DFT results

(10-10) facet of β-Si3N4, bare before replacement of 2 N by 3 O at 0.8 nm⁻², recoil ejection of Si from the surface, Si kicked along the outward surface normal with 22.26 eV, bonded by 3 Si-N and 1 Si-O bonds, 2.20 Å beneath the topmost atom, 1.32 nm² supercell, T = 0 K, single trajectory by r2SCAN molecular dynamics → greatest force pulling the Si back 6.86 eV/Å, rise of the Si at the greatest force 1.79 Å, angle of its flight from the normal (as the Si comes clear) 40 degrees, kinetic energy of its lateral motion (as the Si comes clear) 0.69 eV, kinetic energy of the slab (as the Si comes clear) 2.48 eV, largest displacement in the slab (as the Si comes clear) 0.61 Å
bare C54-TiSi2(001), recoil ejection of Si from the surface, kick 25° from the outward normal at a random open azimuth to the Si atom, which has 4 Si-Ti and 3 Si-Si bonds to the surface and is outermost, 1.57 nm² cell at 0 K, one trajectory after a recoil of 8.072 eV by r2SCAN molecular dynamics → greatest force pulling the Si back 2.55 eV/Å, rise of the Si at the greatest force 2.40 Å, angle of its flight from the normal (as the Si comes clear) 61 degrees, kinetic energy of its lateral motion (as the Si comes clear) 1.54 eV, kinetic energy of the slab (as the Si comes clear) 0.24 eV, largest displacement in the slab (as the Si comes clear) 0.59 Å